| Formula | Symmetry | Theory | Result |
|---|---|---|---|
| AlRhRuTa | F4̄3m, cubic | DFT (r2SCAN) | lightness in the CIE L*a*b* color space 74; CIELAB a* -1; CIELAB b* 1; C* value in CIELAB color space 1 |
| BaCuLaSi₃ | Fmmm, orthorhombic | DFT (r2SCAN) | orbital-resolved DOS at EF for Ba 5d (eV⁻¹ per Ba atom) 0.45; orbital-resolved DOS at EF for La 5d (eV⁻¹ per La atom) 1.17; orbital-resolved DOS at EF for La 4f (eV⁻¹ per La atom) 0.059; orbital-resolved DOS at EF for Cu 3d (eV⁻¹ per Cu atom) 0.092; orbital-resolved DOS at EF for Si 3p (eV⁻¹ per Si atom) 0.20 |
| MgS₁₂Ti₆ | C2/m, monoclinic | DFT (r2SCAN) | Vzz(Mg) -0.64 ×10²¹ V/m²; Mg quadrupolar asymmetry parameter ηQ 0.00; magnitude of the Mg quadrupole coupling constant 3.08 MHz; highest ν_NQR(Mg) 0.923 MHz |
| KAuAsS3 | C2/m | r2SCAN+rVV10 | DOS effective mass md* of the conduction band 0.76 m₀; NC (300 K) 1.7e+19 cm^-3; splitting between the lowest and second-lowest conduction bands 0.81 eV; effective mass of holes 0.83 m₀; valence-band density-of-states effective mass 1.1 m₀; hole effective density of states (Nv) at 300 K 2.8e+19 cm^-3 |